Computed values

Crystal & Symmetry & Theory & Result \\
\hline
AlB2-type NbB$_{2}$ & P6/mmm, hexagonal & PBEsol & volume 9.1 Å³/atom \\
Al8 In1 & I4/mmm, tetragonal & PET-OMat-S (machine-learned potential) & bulk modulus 64 GPa \\